At the vdW-DF-cx level, Ti2RuRhCo2Al2 (P-4m2) (remark: doubtful: it includes the strain energy of another functional's geometry) shows a formation energy of -0.78 eV per atom.
At the HSE12s level, Gd2BiO2 (I4/mmm) (-1% biaxial strain in the (001) plane) shows a computed band gap of 0.00 eV.
At the SG4 level, Y4SeTe5 (C2/m) (+2.4% biaxial (010) strain at constant perpendicular cell length) shows a density of states within about 0.2 eV of the Fermi level of 0.142 states/eV per atom.
According to MACE-MPA-0 (machine-learned potential), intermetallic MnPb2 (I4/mcm) (remark: not the ground state) has a shear modulus (Hill average) of 15.82 GPa, a Young's modulus (Hill average) of 42.41 GPa, an elastic constant C11 of 63.60 GPa, an elastic constant C12 of 35.92 GPa, an elastic constant C13 of 33.19 GPa and an elastic constant C33 of 67.53 GPa.
At the LDA level, C4H2N2Te4 (P2_1/c) (at a pressure of 4.5 GPa) shows a density of states within about 0.4 eV of the Fermi level of 0.309 states/eV per atom.
At the HSE06 level, intermetallic HfPdFeGa (I-4m2) (applied [001]–[110] shear of +3.6%) shows a computed band gap of 0.00 eV.
According to r2SCAN+D3(BJ), ScInSeTe2 (R-3m) (R-3m order with 0% unlike pairs) has a computed band gap of 0.00 eV.
According to N12, CuAuK4AsP (Cm) (at a pressure of 3 GPa) has a computed band gap of 1.16 eV.